At the PBEsol on HSE06 geometries level, a Ge-on-Ga substitution complexed with a Fe-on-Ga substitution in wurtzite GaN (space group P6$_3$mc, No. 186) (charge +1, spin 5/2, about Cs symmetry, nucleus: Ga with 4 N at 1.93 to 1.99 Å, 3.18 Å from the atom with the most spin, mean of 2 alike) shows a quadrupole coupling eQVzz/h of ⁶⁹Ga of 11.6 MHz and a net spin on the atom (in its Voronoi cell) of 0.014 electrons.